Computed values

r2SCAN+U predicts that Cr2(PO4)Br in P21/c has a conduction-band effective mass along b of 20 m0 and an electron mass parallel to the a-axis of 26 m0.
r2SCAN meta-GGA gives K3TmF6 in P21/c an effective electron mass at 2° to the ab-plane normal of 0.57 m0, an electron effective mass along a direction 2° from [100] of 0.58 m0 and a conduction-band effective mass along b of 0.59 m0.
r2SCAN+U+rVV10 predicts that RbNaNi2Cl8 (rubidium sodium nickel chloride) in R-3 has a m_n* parallel to the (001) plane of 9.2 m0.
r2SCAN+rVV10 gives Zn4TeSe3 in R3m a m_n* parallel to the (001) plane of 0.13 m0 and an effective mass of electrons along the crystallographic c axis of 0.13 m0.
r2SCAN+U predicts that NaCaUBr6 (sodium calcium uranium bromide) in P-31c has a m_n* parallel to the (001) plane of 2.1 m0 and an effective mass of electrons along the crystallographic c axis of 7.1 m0.
r2SCAN meta-GGA gives SrGe2P2 in P42mc a m_n* parallel to the (001) plane of 0.31 m0 and an effective mass of electrons along the crystallographic c axis of 1.3 m0.
r2SCAN+U+rVV10 predicts that Ca3Fe2O5Cl2 in I4/mmm has a m_n* parallel to the (001) plane of 18 m0.
r2SCAN+rVV10 predicts that Cs2RbPdO2 (cesium rubidium palladium oxide) in Pnnm has an electron mass parallel to the a-axis of 7.1 m0 and an effective mass of electrons along the crystallographic c axis of 9.6 m0.
r2SCAN+rVV10 predicts that Ge3Cl5F in Cm has a conduction-band effective mass along b of 0.31 m0, an electron effective mass at 18° from [101] of 4.9 m0 and an electron effective mass at 11° from [10−1] of 8.2 m0.
r2SCAN+rVV10 predicts that Cs2TeO3 in P321 has a m_n* parallel to the (001) plane of 1.2 m0 and an effective mass of electrons along the crystallographic c axis of 6.0 m0.
r2SCAN+rVV10 predicts that LaAuS2 in C2/m has a conduction-band effective mass along the [101] axis of 0.18 m0, a conduction-band effective mass along b of 0.90 m0 and an electron effective mass at 4° from [10−1] of 1.7 m0.
r2SCAN+rVV10 gives Ag2PtF6 (silver platinum fluoride) in R-3 a m_n* parallel to the (001) plane of 4.9 m0 and an effective mass of electrons along the crystallographic c axis of 4.3 m0.
r2SCAN meta-GGA predicts that Ag3VCl2F6 in C2/m has an effective electron mass at 5° to the c direction of 14 m0, a conduction-band effective mass along b of 16 m0 and a m_e* at 5° from the (100) plane normal of 22 m0.
r2SCAN+rVV10 gives Ba3BiAs in P21/c an electron effective mass at 12° from [101] of 0.23 m0, an electron effective mass at 10° from [10−1] of 0.25 m0 and a conduction-band effective mass along b of 0.38 m0.
r2SCAN+rVV10 predicts that K3YPu2Te6 (potassium yttrium plutonium telluride) in C2/m has an electron mass parallel to the a-axis of 9.2 m0 and a conduction-band effective mass along b of 18 m0.
r2SCAN meta-GGA gives RbMgSn in C2/m a m_e* at 24° from the (100) plane normal of 0.32 m0, a conduction-band effective mass along b of 0.63 m0 and an electron effective mass at 13° from [10−1] of 1.8 m0.